| Crystal | Symmetry | System | Functional | Remark | Result |
|---|---|---|---|---|---|
| Ni<sub>7</sub>AuIn<sub>4</sub> | No. 187 | - | MACE-MPA-0 (machine-learned potential) | - | C<sub>11</sub> 125.1 GPa; C<sub>12</sub> 225.7 GPa; C<sub>13</sub> 50.90 GPa; C<sub>33</sub> 237.8 GPa; C<sub>44</sub> 10.81 GPa |
| Mg<sub>2</sub>Zr<sub>2</sub>NiPdIn<sub>2</sub> | No. 115 | - | PBEsol | - | power reflection coefficient at 589 nm 47.99 %; RI at 589 nm 3.218; extinction coefficient k at 589 nm 2.638; RI at 193 nm 1.257; extinction coefficient k at 193 nm 2.367 |
| Pt2Co3Ni2Al7 | P2/m | - | r2SCAN | - | magnetic moment per atom 0.3 μB/atom |
| SrPbNb<sub>4</sub>O<sub>12</sub> | No. 10 | - | HSE06 | - | calculated E<sub>g</sub> (direct) 4.308 eV |
| Pd2Pt3Ni2 | I4mm | - | PET-OMat-S (machine-learned potential) | - | formation energy 0.0 eV per atom |
| La<sub>4</sub>ZnAg<sub>5</sub> | No. 38 | - | PET-MAD-S 1.6 (machine-learned potential) | - | formation energy -0.3 eV per atom |
| Ti4NbN4 | I4/m | - | r²SCAN-L | - | electronic density of states near the Fermi level (within about 0.2 eV) 0.473 states/eV per atom |
| Pd2CuSn | P4/mmm | - | HSE06 | - | softest optical mode frequency at q = 0 (negative if unstable) 85.85 cm⁻¹ |
| GeInGaTe<sub>4</sub> | - | two-dimensional structure, on the lattice of GeBiGaTe4 | PBEsol | doubtful | work function Φ 5.1 eV |
| TiBr2Cl | Amm2 | - | r²SCAN+D3(BJ) | - | calculated energy band gap 0.5 eV |
| Cu2MoCl6 | R3 | - | PBEsol+DMFT | - | largest screened d-shell local moment in the paramagnetic phase 1.895 μ_B; largest unscreened (instantaneous) d-shell local moment 2.444 μ_B |
| Ru<sub>5</sub>Ni<sub>2</sub>Sn<sub>4</sub> | No. 156 | - | PET-OMat-S (machine-learned potential) | - | softest optical mode frequency at q = 0 (negative if unstable) 41.61 cm⁻¹ |
| Y<sub>2</sub>Ni<sub>4</sub>AlSi<sub>3</sub> | No. 115 | - | WC | doubtful: it includes the strain energy of another functional's geometry | formation energy -0.9 eV per atom |
| MnCrB<sub>4</sub> | No. 191 | - | HSE06 | - | calculated energy band gap 0.0 eV |
| Al<sub>5</sub>AsSe<sub>4</sub> | No. 71 | - | HSE06 | - | atomic volume 19 Å^3/atom |
| C10H12N2 | Cc | at 2 GPa | GW (G0W0 from r²SCAN) | - | calculated energy band gap 4.6 eV |
| RbCeS<sub>2</sub> | No. 166 | +4.5% shear strain between [11-20] and [0001] | PBEsol | - | nearest-neighbor distance averaged over all atoms 2.915 Å; shortest bond length from S to its first coordination sphere 2.810 Å; longest S bond length in the first coordination shell 2.843 Å |
| Pu<sub>2</sub>Au<sub>2</sub>In | No. 127 | - | PET-OMat-S (machine-learned potential) | not the ground state | atomic volume 25 Å^3/atom |
| Lu9ZnGa2 | Cmmm | - | PBEsol+U | - | electronic density of states near the Fermi level (within about 0.4 eV) 0.999 states/eV per atom |
| Hf3CrMn2Si6 | Immm | - | PBE | - | length of lattice vector a 5.098 Å; lattice parameter b 7.921 Å; lattice parameter c 17.18 Å |
| PbZnSSe | No. 160 | - | r2SCAN | - | electron effective mass m* 0.76 m_e |
| CdCu | P4/mmm | - | PBEsol | - | atomic volume 15 Å^3/atom |
| C23H11F5O2S2 | P-1 | at 1.5 GPa | PET-OMat-S+D3(BJ) (machine-learned potential) | without LO-TO splitting | top zone-centre optical mode 3233 cm⁻¹ |
| Ti<sub>2</sub>FeIr<sub>2</sub>PdTl<sub>2</sub> | No. 115 | - | PBEsol | - | electronic density of states near the Fermi level (within about 0.2 eV) 0.451 states/eV per atom; G<sub>Hill</sub> 70.59 GPa; Hill-averaged Young's modulus 189.0 GPa; C<sub>11</sub> 247.8 GPa; C<sub>12</sub> 158.1 GPa; C<sub>13</sub> 171.1 GPa |